First-principles data

[r²SCAN] Mg₃Zn₄S₇ [Cm], neutral magnesium vacancy (site 1 of 3), periodic cell with 42 atoms: mean outward shift of the defect site's first shell of neighbours = -0.014 Å, largest shift of a host atom = 0.068 Å
[HSE06] KP2BiSe6 [P21], neutral Se-on-Bi antisite, 40-atom cell: mean outward shift of the defect site's first shell of neighbours = 0.024 Å, largest shift of a host atom = 0.191 Å
[r²SCAN] In3GaAl4P8 [P3m1], neutral Ga-on-In antisite (site 1 of 3), 48-atom cell: mean outward shift of the defect site's first shell of neighbours = -0.146 Å, largest shift of a host atom = 0.179 Å
[PBEsol] TlMnAsI₆ [P312], neutral arsenic-on-iodine antisite defect, periodic cell with 27 atoms: mean outward shift of the defect site's first shell of neighbours = -0.153 Å, largest shift of a host atom = 0.753 Å